First-principles data

1. low-cristobalite SiO2(101) carrying 4.9 single (Q³) SiOH groups per 100 Å², reaction O-SiHCl2* + OH → O-SiCl2(OH)* + H (ligand's substitution by a radical; following O-H* + SiHCl3 → O-SiHCl2* + HCl; the grafted Si is bonded to one O of the surface), lateral cell size 1.63 nm²: rev-vdW-DF2//r2SCAN+rVV10 (remark: not checked against measurements) overall reaction energy ΔE (isolated reactants → isolated products) -1.87 eV
2. Cl adatom on Al(100): r2SCAN+rVV10 (remark: this method missed its lab check on barriers) hopping diffusion barrier E_hop along the lowest-barrier direction 0.049 eV